According to r2SCAN+rVV10 with the gap of HSE06, with independent particles, Ga2Al4Sb3As3 [C2, #5] has a largest principal refractive index in the long-wavelength limit of 3.19 and an oscillator energy in the single-oscillator model of refractive index dispersion of 4.1 eV. According to r2SCAN with the gap of HSE06, with independent particles, CaBi2Mg2Si3O12 [I41/acd, #142] has a largest principal refractive index in the long-wavelength limit of 1.96 and an oscillator energy in the single-oscillator model of refractive index dispersion of 9.2 eV. According to r2SCAN+rVV10 with the gap of HSE06, with independent particles, AlSiSe3 [P-31m, #162] has a largest principal refractive index in the long-wavelength limit of 2.81 and an oscillator energy in the single-oscillator model of refractive index dispersion of 5.4 eV. According to r2SCAN with the gap of HSE06, with independent particles, Hf7Sn3O20 [P2/c, #13] has a largest principal refractive index in the long-wavelength limit of 2.02 and an oscillator energy in the single-oscillator model of refractive index dispersion of 10.5 eV. At the r2SCAN with the gap of HSE06, with independent particles level, Be2Ga4Sn2GeO14 [P1] shows a largest principal refractive index in the long-wavelength limit of 1.89 and an oscillator energy in the single-oscillator model of refractive index dispersion of 11.1 eV. According to r2SCAN with the gap of HSE06, with independent particles, MgBe2N2 [P-3m1] has a largest principal refractive index in the long-wavelength limit of 2.08 and an oscillator energy in the single-oscillator model of refractive index dispersion of 10.6 eV. At the r2SCAN with the gap of HSE06, with independent particles level, BiB3O6 [Pca21] shows a largest principal refractive index in the long-wavelength limit of 2.01 and an oscillator energy in the single-oscillator model of refractive index dispersion of 9.8 eV.